Simulation summary

| Formula | System | Functional | Remark | Result |
|---|---|---|---|---|
| rutile-type TiO2 with 2 In and 1 Mo substituted on the Ti sublattice per 8-formula-unit cell | lowest-energy configuration found, zero stress, space group Imm2 | DD-PBE0 on r2SCAN+rVV10 geometries | not checked against measurements | theoretical bandgap 3.51 eV |
| magnesium-doped HfO2 in the polar Pca2_1 phase, Mg on 3.12% of cation sites with compensating V_O on 1.56% of O sites | (001) film, -2% biaxial strain, Hf31MgO63 SQS cell, homogeneous polarization switching with polar and spacer layers interchanged | HSE06 on r2SCAN+rVV10 geometries | - | theoretical bandgap (at the transition state) 5.71 eV |
| Ti-substituted Pca2₁ HfO2, 6.25% of cation sites | (001) film, -1% biaxial strain, Hf30Ti2O64 SQS cell, homogeneous polarization switching with polar and spacer layers interchanged | HSE06 on r2SCAN+rVV10 geometries | - | theoretical bandgap (at the transition state) 4.87 eV |
| zinc blende AlN co-doped with 16.7% Mg and 16.7% Zr on the cation sites | relaxed lattice parameters and positions (zero stress), one Al32Mg8Zr8N48 SQS, no configurational averaging | r2SCAN+rVV10 | the same calculation in HSE06 missed its lab check | theoretical bandgap (counting any defect levels) 2.47 eV |